Formula; Symmetry; Method; Energy separation to the next valence band of the same spin [eV]
AcNpN2I; No. 11; r2SCAN+rVV10; 0.00